Relaxed structures from a DFT study of interstitial Ga at the Frank partial of interstitial type in Si (Fd-3m)

They can include metastable forms and reference structures, such as a clean host or a free molecule. Learned potentials proposed many of the starting structures, and made any amorphous part.

The defect in the dipole's cell (GaSi624, charge +1), relaxed in r2SCAN:
625
Lattice="20.0514 -20.3168 -0.0005 20.2121 20.3168 -0.0013 0 0 15.3992" pbc="T T T"
Si 25.362 -12.407 0.018
Si 25.374 -10.066 0.05
Si 18.649 -9.764 0.023
Si 14.139 -9.136 0.014
Si 20.895 -9.029 0.037
Si 14.143 -6.752 0.048
Si 30.13 4.331 0.02
Si 25.581 6.788 0.048
Si 18.806 9.018 0.036
Si 25.592 9.184 0.009
Si 21.054 9.769 0.02
Si 14.329 10.049 0.05
Si 14.339 12.394 0.009
Si 27.66 -9.545 0.089
Si 27.651 -7.167 0.094
Si 20.905 -6.683 0.073
Si 29.92 -6.606 0.092
Si 23.181 -6.021 0.084
Si 16.378 -5.89 0.068
Si 29.941 -4.219 0.087
Si 23.194 -3.657 0.116
Si 16.386 -3.513 0.115
Si 25.474 -2.994 0.122
Si 11.802 -2.807 0.123
Si 18.664 -2.738 0.12
Ga 27.607 -0.509 0.087
Si 21.052 2.747 0.122
Si 23.336 3.527 0.114
Si 16.462 3.601 0.135
Si 23.347 5.91 0.068
Si 16.505 5.976 0.094
Si 9.785 6.552 0.125
Si 18.784 6.666 0.076
Si 12.05 7.13 0.11
Si 12.047 9.509 0.086
Si 18.712 -0.367 0.184
Si 20.986 0.376 0.179
Si 14.174 2.89 0.162
Si 28.113 3.043 0.176
Si 9.764 4.157 0.174
Si 25.284 -0.583 0.257
Si 14.178 0.471 0.276
Si 11.917 -0.295 0.426
Si 29.498 1.087 0.768
Si 8.297 -1.336 1.475
Si 6.009 -1.135 1.601
Si 33.638 1.17 1.57
Si 35.787 -1.926 1.735
Si 33.662 -1.089 1.669
Si 5.951 1.125 1.658
Si 3.84 1.953 1.744
Si 37.8 1.983 1.744
Si 22.079 18.348 1.737
Si 19.735 -19.147 1.758
Si 6.386 -4.76 1.847
Si 8.504 -3.629 1.846
Si 22.129 16.007 1.839
Si 19.931 19.159 1.756
Si 24.124 -16.066 1.874
Si 17.57 -15.991 1.852
Si 19.766 -15.203 1.864
Si 26.449 -13.26 1.942
Si 13.13 -13.111 1.903
Si 19.763 -12.871 1.905
Si 15.308 -12.181 1.91
Si 21.998 -12.147 1.922
Si 15.296 -9.835 1.94
Si 10.819 -9.551 1.909
Si 10.859 -7.176 1.899
Si 33.324 -4.735 1.881
Si 35.614 -4.234 1.86
Si 6.368 4.732 1.899
Si 33.413 4.904 1.9
Si 28.854 7.251 1.922
Si 22.205 9.03 1.947
Si 28.892 9.625 1.912
Si 24.431 9.891 1.93
Si 17.709 12.152 1.914
Si 24.436 12.249 1.891
Si 19.942 12.883 1.898
Si 26.616 13.232 1.874
Si 13.253 13.254 1.931
Si 19.935 15.215 1.854
Si 28.747 -10.455 2.018
Si 22.018 -9.812 1.959
Si 24.296 -9.189 1.978
Si 17.521 -9.001 1.954
Si 31.006 -7.514 2.01
Si 24.316 -6.824 2.007
Si 17.527 -6.644 1.991
Si 26.602 -6.209 2.022
Si 12.983 -6.02 1.978
Si 19.787 -5.881 2.004
Si 26.632 -3.792 2.049
Si 12.97 -3.587 2.038
Si 19.814 -3.518 2.042
Si 28.926 -3.149 2.037
Si 15.232 -2.734 2.048
Si 31.437 1.658 1.956
Si 24.505 2.751 2.035
Si 19.898 3.527 2.044
Si 31.278 3.93 2.022
Si 19.929 5.891 2.003
Si 26.736 6.07 1.983
Si 13.118 6.199 2.038
Si 22.192 6.666 1.988
Si 15.397 6.821 2.015
Si 8.701 7.484 2.035
Si 15.418 9.185 1.977
Si 17.692 9.816 1.957
Si 10.962 10.426 2.013
Si 22.101 -2.795 2.053
Si 22.111 -0.414 2.12
Si 17.574 0.421 2.117
Si 17.607 2.796 2.062
Si 10.799 3.151 2.133
Si 26.773 3.632 2.055
Si 13.079 3.794 2.077
Si 15.308 -0.341 2.173
Si 24.37 0.357 2.194
Si 10.877 0.716 2.426
Si 29.01 -0.674 2.488
Si 8.824 -0.068 3.337
Si 5.029 -1.924 3.548
Si 34.63 1.954 3.539
Si 30.98 0.091 3.591
Si 7.15 1.594 3.579
Si 20.753 -18.343 3.686
Si 32.604 -1.589 3.66
Si 2.873 -1.159 3.652
Si 36.815 -1.138 3.662
Si 2.839 1.153 3.668
Si 36.787 1.177 3.656
Si 18.906 18.357 3.679
Si 20.839 -16.002 3.784
Si 23.056 -15.266 3.801
Si 16.503 -15.217 3.796
Si 23.087 -12.953 3.843
Si 16.451 -12.894 3.829
Si 18.662 -12.093 3.837
Si 11.963 -10.197 3.841
Si 9.71 -6.526 3.814
Si 5.181 -4.212 3.762
Si 9.727 -4.139 3.795
Si 32.257 -3.874 3.812
Si 7.452 3.877 3.821
Si 34.554 4.245 3.804
Si 32.139 7.764 3.83
Si 27.743 10.273 3.837
Si 21.056 12.11 3.826
Si 27.786 12.634 3.807
Si 23.267 12.92 3.812
Si 16.617 12.96 3.833
Si 23.226 15.242 3.769
Si 16.64 15.276 3.787
Si 18.856 16.013 3.773
Si 25.367 -12.399 3.867
Si 25.382 -10.055 3.9
Si 18.662 -9.752 3.874
Si 27.667 -9.528 3.937
Si 14.128 -9.144 3.868
Si 20.91 -9.008 3.888
Si 27.663 -7.144 3.946
Si 14.138 -6.757 3.902
Si 20.931 -6.657 3.922
Si 29.925 -6.558 3.937
Si 23.212 -5.973 3.935
Si 16.374 -5.892 3.92
Si 29.952 4.293 3.9
Si 23.344 5.913 3.917
Si 16.506 5.976 3.943
Si 18.785 6.666 3.925
Si 29.978 6.655 3.872
Si 25.574 6.801 3.904
Si 18.807 9.017 3.884
Si 25.588 9.193 3.862
Si 12.047 9.512 3.935
Si 21.055 9.768 3.868
Si 14.33 10.05 3.898
Si 14.341 12.394 3.857
Si 29.941 -4.15 3.966
Si 23.254 -3.596 3.97
Si 16.385 -3.515 3.967
Si 25.545 -2.886 3.988
Si 11.801 -2.806 3.973
Si 18.663 -2.738 3.972
Si 18.707 -0.367 4.037
Si 20.98 0.376 4.036
Si 21.056 2.749 3.97
Si 14.175 2.889 4.011
Si 27.924 2.877 3.995
Si 23.341 3.53 3.961
Si 16.462 3.601 3.984
Si 9.765 4.157 4.023
Si 9.786 6.552 3.974
Si 12.05 7.131 3.959
Si 25.555 -0.463 4.104
Si 14.178 0.47 4.125
Si 27.816 0.353 4.242
Si 11.916 -0.295 4.276
Si 8.293 -1.335 5.325
Si 6.005 -1.135 5.451
Si 5.947 1.125 5.508
Si 33.708 1.164 5.481
Si 31.423 1.389 5.5
Si 19.738 -19.149 5.604
Si 35.877 -1.948 5.617
Si 33.784 -1.097 5.579
Si 3.837 1.953 5.594
Si 37.805 1.983 5.592
Si 22.075 18.348 5.584
Si 19.925 19.157 5.603
Si 24.124 -16.066 5.723
Si 17.585 -15.991 5.711
Si 19.776 -15.202 5.719
Si 13.099 -13.184 5.743
Si 6.384 -4.758 5.699
Si 33.338 -4.74 5.736
Si 35.631 -4.247 5.715
Si 8.503 -3.628 5.697
Si 6.369 4.734 5.748
Si 33.333 4.808 5.725
Si 24.434 12.251 5.744
Si 19.944 12.882 5.746
Si 26.613 13.235 5.728
Si 19.936 15.214 5.702
Si 22.129 16.007 5.687
Si 26.45 -13.259 5.79
Si 19.768 -12.871 5.757
Si 15.282 -12.216 5.755
Si 22.002 -12.146 5.772
Si 15.284 -9.861 5.787
Si 22.021 -9.81 5.809
Si 10.814 -9.546 5.764
Si 24.296 -9.187 5.826
Si 17.513 -9.012 5.801
Si 10.858 -7.173 5.751
Si 17.526 -6.651 5.838
Si 12.981 -6.019 5.829
Si 31.208 3.697 5.752
Si 26.728 6.071 5.838
Si 22.19 6.667 5.84
Si 28.828 7.277 5.794
Si 22.203 9.03 5.798
Si 15.42 9.184 5.825
Si 28.883 9.643 5.775
Si 17.693 9.816 5.805
Si 24.428 9.893 5.785
Si 17.71 12.152 5.761
Si 13.261 13.251 5.782
Si 28.749 -10.451 5.865
Si 31.009 -7.498 5.851
Si 24.316 -6.823 5.856
Si 26.597 -6.207 5.873
Si 19.789 -5.881 5.851
Si 26.634 -3.797 5.902
Si 12.968 -3.586 5.889
Si 19.819 -3.518 5.888
Si 28.91 -3.146 5.931
Si 22.109 -2.789 5.899
Si 15.229 -2.733 5.898
Si 17.608 2.797 5.911
Si 24.486 2.752 5.9
Si 19.899 3.528 5.892
Si 26.739 3.632 5.906
Si 13.081 3.79 5.926
Si 19.928 5.892 5.854
Si 13.12 6.194 5.884
Si 15.399 6.82 5.864
Si 8.703 7.487 5.882
Si 10.963 10.435 5.856
Si 22.139 -0.412 5.954
Si 15.304 -0.34 6.024
Si 17.569 0.422 5.967
Si 24.411 0.353 6.001
Si 10.8 3.15 5.982
Si 28.832 -0.7 6.24
Si 10.877 0.716 6.275
Si 8.823 -0.067 7.186
Si 30.85 0.065 7.276
Si 5.024 -1.923 7.399
Si 7.148 1.594 7.427
Si 34.678 1.955 7.426
Si 20.748 -18.345 7.539
Si 32.539 -1.586 7.466
Si 2.865 -1.16 7.503
Si 36.859 -1.141 7.543
Si 2.834 1.152 7.518
Si 36.824 1.172 7.519
Si 18.939 18.351 7.548
Si 20.844 -16.005 7.637
Si 16.485 -15.219 7.636
Si 5.179 -4.21 7.614
Si 9.726 -4.138 7.646
Si 34.531 4.244 7.636
Si 23.225 15.243 7.62
Si 16.65 15.266 7.642
Si 18.864 16.008 7.625
Si 23.059 -15.268 7.652
Si 23.087 -12.955 7.692
Si 16.445 -12.898 7.674
Si 25.366 -12.401 7.715
Si 18.657 -12.096 7.684
Si 11.963 -10.215 7.684
Si 25.38 -10.059 7.748
Si 18.658 -9.756 7.722
Si 14.124 -9.154 7.714
Si 20.906 -9.012 7.736
Si 14.138 -6.764 7.748
Si 9.707 -6.524 7.665
Si 32.259 -3.879 7.655
Si 7.45 3.876 7.669
Si 29.974 4.197 7.687
Si 29.995 6.587 7.684
Si 32.133 7.739 7.667
Si 18.807 9.018 7.735
Si 25.585 9.189 7.717
Si 21.055 9.767 7.721
Si 14.332 10.046 7.747
Si 27.735 10.28 7.696
Si 21.055 12.109 7.677
Si 14.346 12.389 7.707
Si 27.781 12.639 7.664
Si 23.265 12.921 7.665
Si 16.623 12.952 7.685
Si 27.665 -9.535 7.785
Si 27.661 -7.154 7.791
Si 20.927 -6.662 7.771
Si 29.925 -6.576 7.788
Si 23.206 -5.978 7.784
Si 16.373 -5.896 7.766
Si 29.946 -4.176 7.813
Si 23.247 -3.602 7.819
Si 16.384 -3.517 7.814
Si 25.532 -2.894 7.835
Si 11.8 -2.806 7.824
Si 18.662 -2.74 7.816
Si 21.048 2.748 7.824
Si 27.912 2.834 7.829
Si 23.327 3.53 7.82
Si 16.465 3.601 7.835
Si 23.339 5.912 7.772
Si 16.507 5.976 7.793
Si 9.786 6.549 7.821
Si 18.786 6.666 7.776
Si 25.569 6.795 7.76
Si 12.052 7.123 7.801
Si 12.051 9.5 7.77
Si 18.712 -0.368 7.878
Si 20.988 0.375 7.869
Si 14.177 2.89 7.862
Si 9.764 4.155 7.872
Si 25.521 -0.471 7.954
Si 14.175 0.472 7.975
Si 11.914 -0.294 8.126
Si 27.778 0.305 8.078
Si 8.293 -1.334 9.174
Si 31.388 1.369 9.202
Si 6.005 -1.134 9.301
Si 33.675 1.152 9.313
Si 33.726 -1.112 9.4
Si 5.947 1.126 9.358
Si 3.836 1.951 9.444
Si 22.084 18.348 9.446
Si 19.744 -19.15 9.467
Si 8.501 -3.626 9.547
Si 35.836 -1.948 9.455
Si 37.812 1.982 9.459
Si 22.131 16.007 9.54
Si 19.937 19.156 9.472
Si 24.124 -16.069 9.574
Si 17.575 -15.993 9.552
Si 19.768 -15.205 9.564
Si 26.447 -13.265 9.638
Si 13.093 -13.193 9.586
Si 19.763 -12.874 9.604
Si 15.276 -12.222 9.6
Si 21.997 -12.151 9.62
Si 15.28 -9.866 9.634
Si 10.814 -9.559 9.606
Si 17.508 -9.017 9.649
Si 10.858 -7.182 9.597
Si 6.382 -4.754 9.551
Si 33.341 -4.744 9.58
Si 35.632 -4.252 9.562
Si 31.206 3.667 9.576
Si 6.368 4.729 9.598
Si 33.323 4.799 9.565
Si 28.847 7.229 9.616
Si 28.892 9.609 9.609
Si 24.429 9.891 9.638
Si 17.711 12.15 9.615
Si 24.433 12.25 9.596
Si 19.944 12.88 9.599
Si 13.26 13.244 9.629
Si 26.61 13.24 9.581
Si 19.938 15.212 9.556
Si 28.747 -10.463 9.711
Si 22.015 -9.817 9.656
Si 24.29 -9.197 9.674
Si 31.019 -7.554 9.675
Si 24.308 -6.835 9.703
Si 17.52 -6.657 9.686
Si 26.59 -6.228 9.718
Si 12.981 -6.024 9.676
Si 19.781 -5.888 9.698
Si 26.625 -3.821 9.74
Si 12.969 -3.589 9.737
Si 19.809 -3.525 9.736
Si 22.094 -2.799 9.744
Si 15.23 -2.735 9.746
Si 19.902 3.528 9.749
Si 26.743 3.6 9.749
Si 19.929 5.891 9.707
Si 26.734 6.046 9.685
Si 13.118 6.198 9.735
Si 22.192 6.665 9.696
Si 15.398 6.819 9.714
Si 8.7 7.478 9.731
Si 22.203 9.029 9.652
Si 15.419 9.182 9.675
Si 17.693 9.814 9.657
Si 10.968 10.398 9.694
Si 28.907 -3.188 9.765
Si 22.11 -0.422 9.8
Si 24.368 0.339 9.842
Si 17.571 0.421 9.811
Si 24.482 2.738 9.752
Si 17.61 2.796 9.764
Si 10.799 3.151 9.832
Si 13.079 3.793 9.776
Si 15.306 -0.341 9.87
Si 28.822 -0.732 10.042
Si 10.877 0.716 10.125
Si 8.824 -0.066 11.036
Si 30.838 0.094 11.029
Si 5.032 -1.921 11.252
Si 32.497 -1.587 11.304
Si 7.149 1.595 11.277
Si 34.634 1.945 11.268
Si 20.755 -18.346 11.394
Si 2.877 -1.158 11.359
Si 36.819 -1.144 11.386
Si 2.841 1.153 11.373
Si 36.789 1.17 11.367
Si 18.91 18.353 11.397
Si 20.836 -16.006 11.485
Si 23.052 -15.273 11.501
Si 16.483 -15.223 11.48
Si 23.08 -12.962 11.541
Si 16.441 -12.902 11.519
Si 18.653 -12.101 11.531
Si 11.963 -10.215 11.53
Si 9.709 -6.527 11.51
Si 5.179 -4.209 11.466
Si 9.728 -4.139 11.493
Si 32.251 -3.891 11.494
Si 7.451 3.877 11.52
Si 29.989 4.176 11.527
Si 34.529 4.238 11.474
Si 30.005 6.573 11.525
Si 32.135 7.739 11.511
Si 27.746 10.264 11.532
Si 21.054 12.11 11.529
Si 27.787 12.628 11.506
Si 23.265 12.922 11.515
Si 16.619 12.954 11.537
Si 23.225 15.243 11.472
Si 16.647 15.268 11.492
Si 18.861 16.009 11.476
Si 25.36 -12.413 11.564
Si 25.37 -10.075 11.595
Si 18.652 -9.762 11.569
Si 27.655 -9.557 11.632
Si 14.124 -9.155 11.561
Si 20.899 -9.022 11.584
Si 27.649 -7.184 11.634
Si 14.137 -6.765 11.597
Si 20.915 -6.673 11.618
Si 29.931 -6.671 11.6
Si 23.192 -5.998 11.63
Si 16.372 -5.898 11.615
Si 29.959 -4.317 11.581
Si 23.35 5.906 11.626
Si 16.505 5.976 11.644
Si 18.784 6.666 11.627
Si 25.585 6.783 11.609
Si 18.806 9.018 11.587
Si 25.592 9.181 11.565
Si 12.048 9.505 11.63
Si 21.053 9.769 11.571
Si 14.33 10.044 11.597
Si 14.343 12.387 11.556
Si 23.225 -3.624 11.662
Si 16.381 -3.519 11.663
Si 25.51 -2.939 11.672
Si 11.802 -2.807 11.672
Si 18.658 -2.742 11.666
Si 18.701 -0.37 11.728
Si 20.97 0.374 11.716
Si 21.06 2.746 11.681
Si 27.93 2.794 11.671
Si 14.174 2.891 11.711
Si 23.351 3.522 11.682
Si 16.462 3.601 11.684
Si 9.764 4.156 11.723
Si 9.785 6.55 11.673
Si 12.05 7.127 11.657
Si 25.47 -0.518 11.777
Si 27.708 0.231 11.85
Si 14.179 0.472 11.824
Si 11.917 -0.294 11.975
Si 8.299 -1.335 13.025
Si 31.339 1.377 13.006
Si 6.012 -1.134 13.153
Si 33.679 -1.109 13.248
Si 5.952 1.126 13.21
Si 33.63 1.153 13.161
Si 19.735 -19.149 13.312
Si 35.8 -1.941 13.309
Si 3.842 1.953 13.297
Si 37.799 1.98 13.3
Si 22.078 18.349 13.291
Si 19.929 19.157 13.313
Si 24.123 -16.066 13.424
Si 17.565 -15.995 13.402
Si 19.76 -15.21 13.414
Si 13.099 -13.182 13.43
Si 15.281 -12.219 13.448
Si 10.859 -7.178 13.444
Si 6.386 -4.76 13.398
Si 33.336 -4.749 13.42
Si 35.625 -4.248 13.411
Si 8.504 -3.628 13.396
Si 31.225 3.678 13.433
Si 6.367 4.731 13.449
Si 33.336 4.808 13.403
Si 24.436 12.249 13.443
Si 19.941 12.882 13.449
Si 26.615 13.232 13.425
Si 19.935 15.214 13.407
Si 22.128 16.008 13.39
Si 26.447 -13.262 13.49
Si 19.754 -12.881 13.454
Si 21.988 -12.164 13.47
Si 15.282 -9.863 13.483
Si 22 -9.834 13.506
Si 10.818 -9.554 13.452
Si 24.272 -9.226 13.523
Si 17.509 -9.017 13.499
Si 31.009 -7.529 13.549
Si 17.519 -6.657 13.536
Si 12.983 -6.021 13.525
Si 19.78 -5.891 13.548
Si 28.879 -3.453 13.498
Si 28.809 -1.121 13.542
Si 26.755 6.04 13.538
Si 22.192 6.666 13.54
Si 28.865 7.233 13.461
Si 22.204 9.029 13.499
Si 15.417 9.184 13.527
Si 28.896 9.612 13.455
Si 17.691 9.816 13.508
Si 24.431 9.891 13.482
Si 17.708 12.152 13.467
Si 13.255 13.242 13.477
Si 28.745 -10.459 13.565
Si 24.277 -6.874 13.55
Si 26.552 -6.287 13.564
Si 26.572 -3.905 13.574
Si 12.969 -3.587 13.587
Si 19.805 -3.528 13.586
Si 22.09 -2.806 13.591
Si 15.231 -2.734 13.597
Si 22.091 -0.425 13.644
Si 24.521 2.729 13.62
Si 17.606 2.796 13.612
Si 19.897 3.527 13.595
Si 26.814 3.585 13.605
Si 13.079 3.793 13.627
Si 19.928 5.891 13.555
Si 13.117 6.198 13.588
Si 15.397 6.821 13.565
Si 8.7 7.482 13.583
Si 10.963 10.415 13.559
Si 15.307 -0.34 13.723
Si 24.349 0.327 13.668
Si 17.573 0.421 13.666
Si 10.799 3.151 13.683
Si 10.88 0.716 13.975
Si 30.632 -0.161 14.567
Si 8.827 -0.067 14.887
Si 5.031 -1.924 15.098
Si 7.153 1.595 15.129
Si 34.627 1.97 15.085
Si 20.752 -18.345 15.239
Si 32.443 -1.593 15.155
Si 2.874 -1.159 15.204
Si 36.819 -1.138 15.223
Si 2.838 1.153 15.22
Si 36.78 1.177 15.21
Si 18.909 18.356 15.24
Si 20.837 -16.004 15.334
Si 16.478 -15.219 15.334
Si 5.181 -4.212 15.312
Si 9.729 -4.141 15.344
Si 32.248 -3.897 15.336
Si 34.517 4.257 15.331
Si 23.226 15.243 15.32
Si 16.639 15.275 15.343
Si 18.855 16.013 15.325
Si 23.053 -15.27 15.352
Si 23.082 -12.958 15.393
Si 16.439 -12.897 15.372
Si 18.652 -12.102 15.383
Si 11.978 -10.179 15.381
Si 9.711 -6.529 15.361
Si 7.451 3.878 15.37
Si 30.055 6.679 15.389
Si 32.18 7.79 15.367
Si 27.747 10.264 15.38
Si 21.055 12.11 15.377
Si 27.788 12.627 15.354
Si 23.266 12.921 15.362
Si 16.616 12.959 15.387
